Simulation summary

With r²SCAN, we obtain for Pt7InGe2 (I4/mmm, No. 139) a Pt 5d contribution to N(EF) in states per eV per Pt atom of 0.29, an In 5s contribution to N(EF) in states per eV per In atom of 0.050, an In 5p contribution to N(EF) in states per eV per In atom of 0.20, a Ge 4s contribution to N(EF) in states per eV per Ge atom of 0.056 and a Ge 4p contribution to N(EF) in states per eV per Ge atom of 0.23. Calculations on Sc7Mg2Co2 (Imm2) with r²SCAN yield a Sc 3d contribution to N(EF) in states per eV per Sc atom of 0.90 and a Co 3d contribution to N(EF) in states per eV per Co atom of 0.22. Calculations on Ce2UTaN6 (P2_1/c, No. 14) with r²SCAN yield a Ce 5d contribution to N(EF) in states per eV per Ce atom of 0.020, a Ce 4f contribution to N(EF) in states per eV per Ce atom of 2.28, a U 6d contribution to N(EF) in states per eV per U atom of 0.035, a U 5f contribution to N(EF) in states per eV per U atom of 0.35, a Ta 5d contribution to N(EF) in states per eV per Ta atom of 0.090 and a N 2p contribution to N(EF) in states per eV per N atom of 0.020. Calculations on Eu6RuO12 (R-3, No. 148) with r²SCAN yield a Eu 5d contribution to N(EF) in states per eV per Eu atom of 0.027, a Eu 4f contribution to N(EF) in states per eV per Eu atom of 0.94, a Ru 4d contribution to N(EF) in states per eV per Ru atom of 0.79 and an O 2p contribution to N(EF) in states per eV per O atom of 0.31.